Simulation summary

| Crystal | Space group | Method | E_f [eV/atom] |
|---|---|---|---|
| RhB | P63/mmc | r2SCAN+rVV10 | -0.4 |
| orthorhombic KAlTiO4 | Pnn2, no. 34 | PBEsol | -2.8 |
| CsNaCuI3 | Cmcm | r2SCAN+rVV10 | -1.1 |
| monoclinic Sc4CI5 | C2/m, no. 12 | r2SCAN+rVV10 | -1.2 |
| tetragonal Ti3Cu | P4/mmm, no. 123 | r2SCAN | 0.0 |
| delafossite palladium cobaltate | - | r2SCAN | -1.1 |
| trigonal Mo2H3 | P-3m1, no. 164 | r2SCAN | 0.0 |
| monoclinic Th2CoIrSi2 | Cm, no. 8 | r2SCAN | -0.9 |